DFT results

Q: What does r2SCAN+D3(BJ)-ATM give for neutral v_C (site 1 of 3) in C5 Sc8 (#12) (Sc-rich environment, 26 atoms per supercell)?
A: The defect formation energy is -0.57 eV.

Q: What does HSE06 give for neutral v_Pt (site 1 of 3) in Pd3 Pt5 (#166) (Pd-rich environment, 32 atoms per supercell) (remark: doubtful: it includes the strain energy of another functional's geometry)?
A: The defect formation energy is 1.20 eV.